## Si3Ge (P-4m2) doped to a level of 3.8×10²⁰/cm³ by replacing 1.04% of its Si with P, ordered alloy, periodic array of neutral dopants, site beside 4 Si, at the undoped r2SCAN lattice, site symmetry -42m
r2SCAN results
remark: not checked against measurements; another form is close in energy, and other methods may prefer it
shift of the Fermi level relative to the conduction band edge due to spin-orbit coupling (rigid-band undoped host, same electron count): -0.001 eV

## GaSb (F-43m) with Ge on 6.25% of the Ga sites (1.1×10²¹ cm⁻³), periodic array of neutral dopants, at the undoped r2SCAN+rVV10 lattice
r2SCAN results
remark: not checked against measurements
shift of the Fermi level relative to the conduction band edge due to spin-orbit coupling (rigid-band undoped host, same electron count): -0.006 eV